Calculated properties

Within HSE06 on r2SCAN geometries, a Zn atom (bonded to 4 O; 3.95 Å from the defect) at interstitial H (charge +1; as a hydroxyl; nearest metals Zn at 2.4 Å, Zn at 2.4 Å, Zn at 2.5 Å, Zn at 2.6 Å and Zn at 2.8 Å) in amorphous Ga-Zn oxide (Ga:Zn = 1:5) (remark: such values missed their lab check; a learned potential made the glass; includes a lasting rearrangement of the glass) is found to have a ⁶⁷Zn quadrupolar coupling constant C_Q of 35.5 MHz.

A Zn atom (neighbours O at 1.97, 2.02, 2.13 and 2.24 Å; H at 1.64 Å; nearest metal Zn at 2.57 Å; 1.64 Å from the defect) at interstitial H (charge -1; as H on metal; nearest metals Zn at 1.6 Å, Zn at 1.7 Å, Zn at 2.3 Å, Zn at 2.5 Å and Ga at 2.9 Å) in amorphous Ga-Zn oxide (Ga:Zn = 1:2) was studied in r²SCAN (remark: such values missed their lab check; a learned potential made the glass; usually not the lowest form at this charge), where its ⁶⁷Zn quadrupolar coupling constant C_Q equals -14.1 MHz and its η (EFG) equals 0.43.

A Zn atom (bonded to 4 O; 2.59 Å from the defect) at interstitial H (charge -1; as a hydroxyl; nearest metals Zn at 2.4 Å, Zn at 2.4 Å, Zn at 2.6 Å, Zn at 2.8 Å and In at 2.9 Å) in amorphous oxide of In and Zn in the atomic ratio 1:5 was studied in LAK on r2SCAN geometries (remark: such values missed their lab check; a learned potential made the glass; it may ionize in a larger cell; metals trap two of the electrons, and in HSE06 such forms are almost never as stable as charge +1), where its ⁶⁷Zn quadrupolar coupling constant C_Q equals 25.2 MHz.